First-principles data

r2SCAN+D3(BJ) gives HfV2S2Se3Te (space group Cm, #8) a mean bond length at the Hf site for 6-fold coordination of 2.622 angstrom and a mean bond length at the V site for 6-fold coordination of 2.519 angstrom.

r2SCAN+D3(BJ) gives Hf2TiS3Se2Te (space group Cm, #8) a mean bond length at the Hf site for 6-fold coordination of 2.664 angstrom and a mean bond length at the Ti site for 6-fold coordination of 2.480 angstrom.

DFT-HSE06 predicts that Sr2Hf2ZrO8 (strontium hafnium zirconium oxide) (space group C2/m, #12) has a mean bond length at the Hf site for 6-fold coordination of 2.105 angstrom and a mean bond length at the Zr site for 6-fold coordination of 2.101 angstrom.